DFT results

4H-silicon carbide, Ti_Si-Fᵢ associate, 4H polytype, charge 0, spin 1/2, on the quasi-cubic site of Si, about Cs symmetry, nucleus: Si with 4 C at 1.83 to 1.91 Å, 3.23 Å from the atom with the most spin, mean of 2 alike by HSE06 (remark: this charge is never the stable one; the isotropic part lacks core polarization) → ²⁹Si isotropic hyperfine coupling constant -17.4 MHz, anisotropic ²⁹Si hyperfine constant b (A∥ = a + 2b) -1.05 MHz